* amorphous indium-zinc oxide (1:3 In:Zn), 18 In atoms, pristine, quenched model 5: r2SCAN with semicore states (remark: such values missed their lab check, which had only other elements; a learned potential made the glass) all-site mean magnitude of C_Q (e²qQ/h) for ¹¹⁵In 214 MHz, mean absolute ¹¹⁵In quadrupolar coupling constant C_Q over the 7 sites coordinated by 5 O atoms 221 MHz, mean absolute ¹¹⁵In quadrupolar coupling constant C_Q over the 9 sites coordinated by 6 O atoms 198 MHz